crystal  symmetry  theory  result
GdPdHg  P-62m  r2SCAN  average Bader charge of Gd 1.59 e; average Bader charge of Pd -0.96 e; average Bader charge of Hg -0.64 e
monoclinic C$_{4}$H$_{16}$Cl$_{4}$N$_{2}$O$_{2}$Pd  P2$_{1}$/c  r2SCAN+rVV10  average Bader charge of N -1.12 e; average Bader charge of H 0.32 e; average Bader charge of Pd 0.65 e; average Bader charge of C 0.28 e; average Bader charge of O -1.22 e; average Bader charge of Cl -0.56 e
trigonal yttrium rhodium neptunium oxide (YRhNpO$_{6}$)  P$\bar{3}$1c  r2SCAN+U  average Bader charge of Y 2.33 e; average Bader charge of Rh 1.42 e; average Bader charge of Np 2.77 e; average Bader charge of O -1.09 e
tetragonal Hf-Mn-Ga compound HfMnGa$_{5}$  P4/mmm  r2SCAN  average Bader charge of Hf 1.38 e; average Bader charge of Mn 0.11 e; average Bader charge of Ga -0.30 e
tetragonal Sc-Ni-In compound Sc$_{2}$NiIn  P4/mmm  r2SCAN  average Bader charge of Sc 1.43 e; average Bader charge of Ni -1.69 e; average Bader charge of In -1.17 e
monoclinic Ca-Rh-Cu compound Ca$_{4}$RhCu  C2/c  r2SCAN  average Bader charge of Ca 1.15 e; average Bader charge of Rh -2.35 e; average Bader charge of Cu -2.25 e
orthorhombic sodium cobalt selenide (Na$_{2}$CoSe$_{2}$)  Ibam  r2SCAN  average Bader charge of Na 0.85 e; average Bader charge of Co 0.68 e; average Bader charge of Se -1.19 e
orthorhombic Pd-Pt-Cu compound PdPt$_{3}$Cu$_{2}$  Fddd  r2SCAN  average Bader charge of Pd -0.04 e; average Bader charge of Pt -0.24 e; average Bader charge of Cu 0.38 e